transition-state theory on r²SCAN+rVV10 (no better than guessing on published processes) run on bare Ru(0001) versus amorphous SiO2 with 4.1 Si-CH3 per nm², initial uptake of tricarbonyl(trimethylenemethane)ruthenium with no inhibitor, precursor pressure at the surface 10 Pa (remark: this method missed its lab check on sticking probabilities; first steps on ideal surfaces, not a film's selectivity; one patch of a glass that a learned potential made; the slab may have a lower form; this approach missed its lab check on selectivity; uptake on Ru(0001) may be too high; uptake on methylated SiO2 may be too low) finished: log10 of the uptake rate on Ru(0001) over that on methylated SiO2 (150 °C) = 19.5, log10 of the uptake rate on Ru(0001) over that on methylated SiO2 (250 °C) = 16.2, log10 of the uptake rate on Ru(0001) over that on methylated SiO2 (350 °C) = 13.9